reaction Al(CH3)2(Cp)* → Al(CH3)2* + (Cp)* on Al/Cu-terminated η2-CuAl(001) (axes b < c < a) by optB88-vdW//rev-vdW-DF2 (remark: this method puts whole depositions too far uphill) => reaction energy (each species adsorbed separately) -0.21 eV
fragmentation of surface-bound AlH(CH3)2 into AlH(CH3) and CH3 adsorbates on Al-terminated Al3Ta(110) after preadsorption of 8.6 × 10¹⁴ Cl atoms/cm², supercell area of 1.4 nm² by optB88-vdW//rev-vdW-DF2 (remark: this method puts whole depositions too far uphill; the surface itself rearranges; the layer rearranges into a lower form than its reference; an adsorbed state may be short-lived; the layer has a lower arrangement that the search missed; may include a further rebuilding of the surface) => reaction energy (each species adsorbed separately) 0.60 eV
the reaction SiIN(C(CH3)(NCH3))(CH3)* → SiN(C(CH3)(NCH3))(CH3)* + I* on Co/Si-terminated CoSi2(110) by RPBE//rev-vdW-DF2 (remark: not checked against measurements) => reaction energy (each species adsorbed separately) -1.09 eV
dried amorphous SiO2, with strained, exposed Si and 1.4 free OH per nm², reaction O-H* + Si2Cl6 → O-Si(SiCl3)Cl2* + HCl (first ligand exchange; SiCl3 = trichlorosilyl), 1.45 nm² cell by HSE06-D3(BJ)//r²SCAN+rVV10 with a CCSD(T) cluster correction (remark: not checked against measurements; one patch of a glass that a learned potential made) => reaction energy (from the separated reactants to the separated products) -1.01 eV, reaction energy (from the separated reactants to the adsorbed products, before desorption) -0.70 eV
reaction Al(acac)(CH3)* → Al(acac)* + CH3* on Al/Cu-terminated θ-CuAl2(101), acac: acetylacetonate by RPBE//rev-vdW-DF2 (remark: this method puts whole depositions too far uphill) => reaction energy (each species adsorbed separately) 0.57 eV
hydroxylated bixbyite Y2O3(111), with 3.1 bridging OH per nm², reaction O-H* + O-Y(C5H5)2* → (O)2Y(C5H5)* + CpH (later ligand exchange; following O-H* + YCp3 → O-Y(C5H5)2* + CpH; the grafted Y is bonded to one O and one OH of the surface), 1.94 nm² cell by r²SCAN+rVV10 (remark: not checked against measurements) => reaction energy (to the separated products) 1.60 eV, reaction energy (to the separated products, at the best site found) 1.48 eV, reaction energy (to the adsorbed products, before desorption) 1.68 eV
amorphous silicon oxycarbide with 9% C and no H (modelled as Si42C10O64), reaction Si-C + H2S → Si-SH + H-C of one molecule with one Si-C bond, at one 1.93 Å bond picked as typical, with the attacked Si bonded to 2 O and 2 C, and the leaving C to 4 Si at angles of 108°, 111° and 127° to the bond by r²SCAN on r²SCAN+rVV10 geometries (remark: the same calculation in r2SCAN+rVV10 missed its lab check on reaction energies; the glass is a bond-switching model) => reaction energy (from the free gas and the empty glass, negative if favourable) 0.94 eV
bare rutile SnO2(110) slab, etch step *Sn + *OH + HCl(g) → *Sn-Cl + H2O(g) (HCl turning OH into H2O; once the site has reacted with 1 HCl), cell area 1.29 nm² by rev-vdW-DF2//r²SCAN+rVV10 (remark: not checked against measurements; sensitive to the slab's thickness) => reaction energy (from the separated reactants to the separated products) 1.05 eV, reaction energy (from the separated reactants to the separated products, at the best site found) 0.12 eV, reaction energy (from the separated reactants to the adsorbed products, before desorption) -0.96 eV
dissociation of adsorbed H2 into 2 adsorbed H on Al/Co-terminated CoAl(110) precovered with Cl at 7.7 atoms/nm², supercell area of 0.91 nm² by optB88-vdW//rev-vdW-DF2 (remark: not checked against measurements; it may split as it lands) => reaction energy (each species adsorbed separately) -0.81 eV
a-La2Hf2O7, reaction Hf-O + NH3 → Hf-NH2 + H-O of one molecule with one Hf-O bond, lowest value found among bonds of this type by rev-vdW-DF2 on r²SCAN+rVV10 geometries (remark: the same calculation in r2SCAN+rVV10 missed its lab check on reaction energies; a learned potential made the glass; the search is unsure in glasses with a metal; the attacked bond doesn't fully break) => reaction energy (from the free gas and the empty glass, negative if favourable) 0.23 eV
the reaction RhCl(CO)2* → RhCl(CO)* + CO* on Rh(100) by RPBE//rev-vdW-DF2 (remark: this method puts whole depositions too far uphill) => reaction energy (each species adsorbed separately) -0.40 eV
Ge(001) 2×1 surface without co-adsorbates, reaction BCl* → B* + Cl* (decomposition of an adsorbed fragment; the group's Cl moves to a surface Ge atom that is two bonds from its site) bridging the two atoms of one dimer (Ge and Ge), 2.56 nm² supercell by HSE06-D3(BJ)//r²SCAN+rVV10 (remark: not checked against measurements) => reaction energy 0.13 eV
transfer of one hydrogen atom from AlH(CH3)2* to the surface, leaving Al(CH3)2*, on RhAl(110) (Al/Rh-terminated, 3.0 preadsorbed CH2CHCH2/nm²), supercell area of 1.01 nm² by rev-vdW-DF2 (remark: this method puts whole depositions too far uphill) => reaction energy (each species adsorbed separately) -0.15 eV
SrO-terminated tetragonal SrTiO3(001), hydroxylated, bearing 3.3 μ2-OH between Sr pairs and 3.3 lattice OH per nm², etch step *Sr + *OH + HF(g) + HF(g) → *Sr-F + HF(g) + H2O(g) (HF turning OH into H2O, with a second HF as the proton's relay, with its F going to Sr), 1.21 nm² supercell by HSE06-D3(BJ)//r²SCAN+rVV10 (remark: not checked against measurements; the surface is metastable, as it has a lower form) => reaction energy (from the separated reactants to the separated products, at the best site found) -0.75 eV
bond scission SiH2I2* → SiH2I* + I* on Ru/Si-terminated CsCl-structure RuSi(110) bearing 2.1 coadsorbed trimethylenemethane per nm², 0.97 nm² cell, tmm: trimethylenemethane by RPBE//rev-vdW-DF2 (remark: not checked against measurements; the surface itself rearranges; the layer rearranges into a higher form than its reference, and a lower one may exist; it may split as it lands) => reaction energy (each species adsorbed separately) -1.38 eV
otherwise clean GaSb(110), reaction C(CH3)3* → H* + CH2C(CH3)2(g) (β-hydride elimination; the group's β H atom goes to a surface Sb atom that is bonded to its site) at two bonded surface atoms (Ga-C(CH3)3 and bare Sb), 1.58 nm² cell by HSE06-D3(BJ)//r²SCAN+rVV10 (remark: not checked against measurements; its electronic state is in doubt) => reaction energy (to the separated products) 1.35 eV, reaction energy (to the adsorbed products, before desorption) 1.19 eV
Mo(C6H6)2* dissociating to Mo(C6H6)* + C6H6* on Mo/Si-terminated tetragonal MoSi2 (110) by RPBE//rev-vdW-DF2 (remark: this method puts whole depositions too far uphill) => reaction energy (each species adsorbed separately) -1.50 eV
reaction Si2Cl6* → 2 SiCl3* on Ni-terminated δ-Ni2Si(100) (axes b < a < c) precovered with 13.4 Si per nm², supercell area of 1.05 nm² by RPBE//rev-vdW-DF2 (remark: not checked against measurements; the surface itself rearranges) => reaction energy (each species adsorbed separately) -1.42 eV
H transfer to the surface, SiHOC(CF3)(CHC(CF3)(O))* → SiOC(CF3)(CHC(CF3)(O))* + H*, on Ir(100) by RPBE//rev-vdW-DF2 (remark: not checked against measurements) => reaction energy (each species adsorbed separately) -0.54 eV
decomposition of surface-bound Si3H8 to surface-bound SiH3SiHSiH3 and H on Si-terminated PtSi(011) (b < a < c) bearing an Cl precoverage of 6.3 per nm², supercell area of 1.58 nm² by rev-vdW-DF2 (remark: not checked against measurements; the surface itself rearranges) => reaction energy (each species adsorbed separately) 0.16 eV
Si(CH3)2(N(C(CH3)(NCH3))(CH3))* → Si(CH3)(N(C(CH3)(NCH3))(CH3))* + CH3* on the Co(0001) surface by RPBE//rev-vdW-DF2 (remark: not checked against measurements) => reaction energy (each species adsorbed separately) 0.09 eV
a-In2O3, reaction In-O + H2S → In-SH + H-O of one molecule with one In-O bond, site-averaged over 3 representative bonds by rev-vdW-DF2 on r²SCAN+rVV10 geometries (remark: the same calculation in r2SCAN+rVV10 missed its lab check on reaction energies; a learned potential made the glass; the search is unsure in glasses with a metal; many such bonds gave no path; at some sites the attacked bond doesn't fully break; at some sites it includes a lasting rearrangement of the glass) => reaction energy (from the free gas and the empty glass, negative if favourable) 2.55 eV
the reaction Si2H6* → 2 SiH3* on Si-terminated Mo3Si(110) precovered with 7.4 Br per nm², 1.35 nm² cell by rev-vdW-DF2 (remark: not checked against measurements; the layer rearranges into a higher form than its reference, and a lower one may exist; an adsorbed state may be short-lived) => reaction energy (each species adsorbed separately) 0.78 eV
the reaction CH3N* → CH3* + N* on Al-terminated Ni2Al3(10-11) by RPBE//rev-vdW-DF2 (remark: not checked against measurements) => reaction energy (each species adsorbed separately) -1.16 eV
hydroxylated hexagonal La2O3(0001), with 10.0 OH per nm², reaction O-H* + O-Ta(NtBu)(NEt2)2* → (O)2Ta(NtBu)(NEt2)* + HNEt2 (later ligand exchange; following O-H* + Ta(NtBu)(NEt2)3 → O-Ta(NtBu)(NEt2)2* + HNEt2; the grafted Ta is bonded to one O and one OH of the surface), 1.20 nm² cell by r²SCAN+rVV10 (remark: not checked against measurements) => reaction energy (to the separated products, at the best site found) 0.29 eV
reaction HCOOH* → HCO* + OH* on Ru(0001) precovered with 1.9 (MeCp) per nm², supercell area of 1.59 nm² by r²SCAN+rVV10//rev-vdW-DF2 (remark: not checked against measurements; an adsorbed state may be short-lived) => reaction energy (each species adsorbed separately) -0.75 eV
CH3CH2OH(ads) → CH3CH2O(ads) + H(ads) on Mo(110) at a CO precoverage of 10.7 nm⁻², supercell area of 1.12 nm² by optB88-vdW//rev-vdW-DF2 (remark: not checked against measurements) => reaction energy (each species adsorbed separately) -1.00 eV
reaction MoCp2* → Mo(cyclo[CCHCHCHCH])(Cp)* + H* on Si-terminated Mo5Si3(110) by optB88-vdW//rev-vdW-DF2 (remark: this method puts whole depositions too far uphill) => reaction energy (each species adsorbed separately) -0.79 eV
β-phase Si3N4 (0001) surface functionalized with fluorine at 6.0 atoms/nm² and NH at 6.0 groups/nm², etch step (*N)2SiF2 + FNO(g) → (*N)SiF3 + *N(NO) (FNO breaking the Si-N back bond; once the site has reacted with 1 HF; the site also has a dative bond to *NH2), cell area 1.50 nm² by r²SCAN+rVV10 (remark: not checked against measurements; other bonds change too) => reaction energy (from the separated reactants to the product, at the best site found) -0.83 eV
a-GeS2, reaction Ge-S + HBr → Ge-Br + H-S of one molecule with one Ge-S bond, site-averaged over 3 representative bonds by rev-vdW-DF2 on r²SCAN+rVV10 geometries (remark: the same calculation in r2SCAN+rVV10 missed its lab check on reaction energies; a learned potential made the glass) => reaction energy (from the free gas and the empty glass, negative if favourable) -0.10 eV
CHCNH(ads) → CCNH(ads) + H(ads) on the Pt(111) surface by rev-vdW-DF2 (remark: not checked against measurements) => reaction energy (each species adsorbed separately) 0.13 eV
the reaction SiHCl3* → SiHCl2* + Cl* on Si-terminated ZrSi2(021) (axes c < a < b) by r²SCAN+rVV10//rev-vdW-DF2 (remark: not checked against measurements) => reaction energy (each species adsorbed separately) -1.70 eV